DFT results

## Ti3Cr2Si2C7 (space group R3m)
r²SCAN results
D_calc: 3.918 g/cc
mean NN distance: 1.942 Å
a-axis lattice constant: 3.193 Å
c: 55.86 Å
avg. NN distance at the Cr site (4 neighbors): 1.942 Å

## AgLa3Y2 (space group P4/mmm)
PBEsol results
D_calc: 6.292 g/cc
mean NN distance: 3.383 Å
a-axis lattice constant: 3.684 Å
c: 13.65 Å
avg. NN distance at the Ag site (12 neighbors): 3.382 Å